Q: What does r2SCAN+rVV10 give for NaInS2 (I41/amd, no. 141)?
A: The net magnetization is 0.00 μB per atom.

Task: estimate the r2SCAN+U result for KV2O4 (Pmmn, no. 59) (remark: the magnetic order is undecided).
Answer: largest local moment 1.40 Bohr magnetons, Js 0.37 T and energetic preference for ferromagnetism over the lowest-lying alternative ordering 0.0 meV per magnetic atom

Q: What does r2SCAN+rVV10 give for Li2GeVO5 (P4/nmm, no. 129)?
A: The crystal density is 3.83 g/cm3, the energy relative to competing phases is 18 meV/atom and the cohesive energy is 5.29 eV per atom.

Q: What does r²SCAN give for Ti5SiBi2 (I4/mcm)?
A: The net magnetization is 0.00 μB per atom.

Q: What does GGA-PBE give for DyRuSi (Pnma)?
A: The crystal density is 8.99 g/cm3, the energy relative to competing phases is -15 meV/atom and the density of states at the Fermi level is 0.80 per eV per atom.

Q: What does GGA-PBE give for CaTiH3 (Pm-3m, no. 221)?
A: The largest local moment is 1.00 Bohr magnetons, the Js is 0.00 T and the energetic preference for ferromagnetism over the lowest-lying alternative ordering is -295 meV per magnetic atom.

Task: estimate the HSEsol result for Zn2SiSe4 (I-42m, no. 121).
Answer: average volume per atom 23.4 Å3/atom

Task: estimate the r2SCAN+rVV10 result for RbSm(CO3)2 (C2/c).
Answer: crystal density 4.28 g/cm3 and energy relative to competing phases -42 meV/atom

Q: What does r²SCAN give for AsO2F (C2/m, no. 12)?
A: The formation energy from the elements is -1.40 eV per atom.

Q: What does GGA-PBEsol give for FeAl3 (P63/mmc, no. 194)?
A: The crystal density is 4.08 g/cm3 and the density of states at the Fermi level is 0.40 per eV per atom.
In the lab, FeAl3 (C2/m) shows a density of 3.896 g/cm³.

Task: estimate the r2SCAN+U result for LiV2O4 (Imma).
Answer: transport spin polarization for the optimal current direction 0.0 %, maximum altermagnetic splitting ΔE_max 0.00 eV and average altermagnetic spin splitting 0.000 eV

Q: What does r²SCAN give for FeOsCl8 (P2)?
A: The r2SCAN saturation magnetization μ_0M_s is 0.00 T.

Task: estimate the r2SCAN+U result for LiCo2O4 (Imma, no. 74).
Answer: largest local moment 2.78 Bohr magnetons, Js 0.00 T and energetic preference for ferromagnetism over the lowest-lying alternative ordering -13 meV per magnetic atom

Task: estimate the r²SCAN result for CsCl-type LiF.
Answer: crystal density 2.70 g/cm3, energy relative to competing phases 311 meV/atom and cohesive energy 4.09 eV per atom
When LiF (Fm-3m) is measured, the cohesive energy is 849 kJ/mol (enthalpy of atomization). When LiF (rock-salt, Fm-3m) is measured, the density is 2.6 g/cm³.

Q: What does r2SCAN+U give for NiSi(BO3)2 (R-3, no. 148)?
A: The formation energy from the elements is -2.47 eV per atom.

Task: estimate the r2SCAN+rVV10 result for Pd3Te4 (R-3m, no. 166).
Answer: crystal density 8.46 g/cm3, energy relative to competing phases 32 meV/atom, cohesive energy 3.67 eV per atom and density of states at the Fermi level 0.38 per eV per atom